[r2SCAN+D3(BJ)] (100)-oriented GaAlBAs3 surface (Imm2, orthorhombic), film thickness 3.8 Å: ionization potential (IP) = 5.1 eV